First-principles data

Ni3OF5 (P2/m, monoclinic) by r²SCAN+U → magnetic moment on the oxygen atom 0.80 Bohr magnetons
Cu3BrF4 (C2/c, monoclinic) by DFT (r2SCAN) → magnetic moment on the bromine atom 0.08 Bohr magnetons
Ag3Ni3PtO8 (C2/m) by r²SCAN+U → magnetic moment on the platinum atom -0.12 Bohr magnetons
Cs2IrCl6 (Fm-3m) by r²SCAN+rVV10 → magnetic moment on the iridium atom 0.56 Bohr magnetons, magnetic moment on the chlorine atom 0.04 Bohr magnetons
Fe8Zr3Sc (R3m, rhombohedral) by DFT (r2SCAN) → magnetic moment on the scandium atom -0.64 Bohr magnetons
W3V2Nb2 (C2/m, monoclinic) by DFT (r2SCAN) → magnetic moment on the vanadium atom 0.43 Bohr magnetons
Fr2AgCmCl6 (Fm-3m, cubic) by r²SCAN+rVV10 → local magnetic moment on Cm 6.65 Bohr magnetons
Na5CeO5 (C2/m) by DFT (r2SCAN) → magnetic moment on the cerium atom 0.07 Bohr magnetons
YCr(BO3)2 (R-3) by r²SCAN+U → magnetic moment on the chromium atom 2.48 Bohr magnetons
VNi6Pt (P-6m2) by DFT (r2SCAN) → magnetic moment on the vanadium atom -1.00 Bohr magnetons, magnetic moment on the platinum atom 0.19 Bohr magnetons
In2NpBr6 (P21/c) by r²SCAN+rVV10 → magnetic moment on the neptunium atom 2.98 Bohr magnetons
Pd12FeMg3 (P4/mmm, tetragonal) by DFT (r2SCAN) → magnetic moment on the iron atom 3.54 Bohr magnetons
GaCuZrSc (F-43m, cubic) by DFT (r2SCAN) → magnetic moment on the scandium atom 0.26 Bohr magnetons, magnetic moment on the zirconium atom 0.33 Bohr magnetons, magnetic moment on the copper atom 0.05 Bohr magnetons, magnetic moment on the gallium atom -0.03 Bohr magnetons
PtY2Ca (Cmcm, orthorhombic) by DFT (r2SCAN) → magnetic moment on the calcium atom 0.07 Bohr magnetons, magnetic moment on the yttrium atom 0.14 Bohr magnetons, magnetic moment on the platinum atom 0.05 Bohr magnetons
LiAc2IrO6 (P21/c) by DFT (r2SCAN) → magnetic moment on the iridium atom 0.83 Bohr magnetons
Pt12FeV3 (P4/mmm, tetragonal) by DFT (r2SCAN) → magnetic moment on the iron atom 3.62 Bohr magnetons